crystal & space group & theory & remark & energy of mixing ΔE$_{mix}$ (reference states: Li$_{2}$MgCdAs$_{2}$ and Li$_{2}$ZnCdAs$_{2}$, both in space group P$\bar{4}$m2) [meV atom⁻¹] \\
\hline
Li4MgZnCd2As4 & I-42m & rVV10 & doubtful: it includes the strain energy of another functional's geometry & 1.485 \\